{"compound": "dissociation of adsorbed O2 into 2 adsorbed O on Rh(111) precovered with 2.5 N,N'-dimethylacetamidinate per nm²", "system": "1.57 nm² cell, Me-amd: N,N'-dimethylacetamidinate", "method": "harmonic transition-state theory on rev-vdW-DF2", "remark": "this method missed its lab check on clean surfaces' barriers", "log10 of the forward rate constant in s⁻¹ (200 °C)": 12.4, "log10 of the forward rate constant in s⁻¹ (300 °C)": 12.5, "log10 of the forward rate constant in s⁻¹ (400 °C)": 12.6, "log10 of the backward rate constant in s⁻¹ (300 °C, per site at unit coverages)": -9.3}
{"compound": "reaction Ni(CH2CHCH2)(Cp)* → Ni(CH2CCH2)(Cp)* + H* on Si-terminated NiSi2(111) precovered with 7.8 Cl per nm²", "system": "slab cell with a surface area of 1.15 nm²", "method": "harmonic transition-state theory on r²SCAN+rVV10//rev-vdW-DF2", "remark": "the same calculation in rev-vdW-DF2 missed its lab check on clean surfaces' barriers; the surface itself rearranges; the layer rearranges into a higher form than its reference, and a lower one may exist; may be too fast, as any rise to the separated fragments isn't counted", "log10 of the forward rate constant in s⁻¹ (200 °C)": -18.8, "log10 of the forward rate constant in s⁻¹ (300 °C)": -13.5, "log10 of the forward rate constant in s⁻¹ (400 °C)": -9.7, "log10 of the reaction probability per collision from the gas (300 °C, if the layer doesn't block it)": -24.5}
{"compound": "N2H4* → NH2NH* + H* on Ru(10-15) with 2.4 nm⁻² of preadsorbed N,N'-dimethylacetamidinate", "system": "1.69 nm² cell, Me-amd: N,N'-dimethylacetamidinate", "method": "harmonic transition-state theory on RPBE//rev-vdW-DF2", "remark": "the barrier may be too high, as the path starts above the reactants' lowest state", "log10 of the forward rate constant in s⁻¹ (200 °C)": 4.1, "log10 of the forward rate constant in s⁻¹ (300 °C)": 5.7, "log10 of the forward rate constant in s⁻¹ (400 °C)": 6.9, "log10 of the backward rate constant in s⁻¹ (300 °C, per site at unit coverages)": 7.2}
{"compound": "the reaction (Cp)* → cyclo[CCHCHCHCH]* + H* on Al-terminated D023-ZrAl3(110)", "method": "harmonic transition-state theory on rev-vdW-DF2", "remark": "this method missed its lab check on barriers", "log10 of the forward rate constant in s⁻¹ (200 °C)": 1.5, "log10 of the forward rate constant in s⁻¹ (300 °C)": 3.5, "log10 of the forward rate constant in s⁻¹ (400 °C)": 4.9, "log10 of the backward rate constant in s⁻¹ (300 °C, per site at unit coverages)": 4.9}
{"compound": "reaction Mo(cyclo[C(CHCH3)CHCHCHCHCH])(PhEt)* → Mo(PhEt)* + cyclo[C(CHCH3)CHCHCHCHCH]* on Mo(111)", "system": "PhEt: ethylbenzene", "method": "harmonic transition-state theory on rev-vdW-DF2", "remark": "this method missed its lab check on barriers; an adsorbate's ring lies on the surface, and has nearly left its metal; the barrier may be too low, as DFT didn't follow the whole path", "log10 of the forward rate constant in s⁻¹ (200 °C)": 7.7, "log10 of the forward rate constant in s⁻¹ (300 °C)": 8.6, "log10 of the forward rate constant in s⁻¹ (400 °C)": 9.2}
{"compound": "CHCNH(ads) → CHCN(ads) + H(ads) on Al/Cu-terminated η2-CuAl(001) in the b < c < a axis setting", "method": "harmonic transition-state theory on rev-vdW-DF2", "remark": "this method missed its lab check on barriers", "log10 of the forward rate constant in s⁻¹ (200 °C)": 6.4, "log10 of the forward rate constant in s⁻¹ (300 °C)": 7.5, "log10 of the forward rate constant in s⁻¹ (400 °C)": 8.3, "log10 of the backward rate constant in s⁻¹ (300 °C, per site at unit coverages)": 3.3}
{"compound": "c-[CCH2CH2CHCHCHCH2CH]* + O* → c-[CCH2CH2CCHCH2CHCH]* + OH* on Ir(100)", "method": "harmonic transition-state theory on rev-vdW-DF2", "remark": "this method missed its lab check on barriers", "log10 of the forward rate constant in s⁻¹ (200 °C, per site at unit coverages)": 6.4, "log10 of the forward rate constant in s⁻¹ (300 °C, per site at unit coverages)": 7.4, "log10 of the forward rate constant in s⁻¹ (400 °C, per site at unit coverages)": 8.2, "log10 of the backward rate constant in s⁻¹ (300 °C, per site at unit coverages)": 3.7}
{"compound": "dissociation of adsorbed POF3 into adsorbed PF3 and O on Pt(111)", "method": "harmonic transition-state theory on RPBE//rev-vdW-DF2", "remark": "the barrier may be too low, as DFT didn't follow the whole path; the reactant is unbound in this method, so this means little", "log10 of the forward rate constant in s⁻¹ (200 °C)": -0.9, "log10 of the forward rate constant in s⁻¹ (300 °C)": 1.2, "log10 of the forward rate constant in s⁻¹ (400 °C)": 2.7}